Formula  Case  Theory  Remark  Δz above the uppermost heavy atom of the adsorbate-free surface [Å]
Cu(111) (clean surface)  Cl atom (bonded to Al, and to Cu of the surface; Cl-Al 2.20 Å, Cl-surface Cu 2.60 Å) of intact adsorbed Al2Cl6, 1.14 nm⁻² coverage  r2SCAN+rVV10  partly dissociated, with a bond stretched by over 18%; at best metastable, as a reacted form is lower  2.6
clean monoclinic ZrO2(-111) surface  F atom (bonded to C; F-C 1.36 Å) of intact adsorbed hexafluorobutadiene, 0.75 nm⁻² coverage  r2SCAN+rVV10  at best metastable, as a reacted form is lower  2.2
bare monoclinic HfO2(-111)  O atom (bonded to C, and to Hf of the surface; O-C 1.27 Å, O-surface Hf 2.17 Å) of intact adsorbed W(CO)6, coverage 0.76 per nm²  r2SCAN+rVV10  -  1.2
non-crystalline Al2O3 carrying 7.2 OH per nm² of surface  O atom (bonded to C and Hf; O-C 1.42 Å, O-Hf 1.94 Å) of intact adsorbed Hf(OtBu)4, 0.45 nm⁻² coverage  r2SCAN+rVV10  one small patch, and a learned potential made the glass; the surface is metastable, as it has a lower form; partly dissociated, with a bond stretched by over 18%; a bond of the surface opens  2.4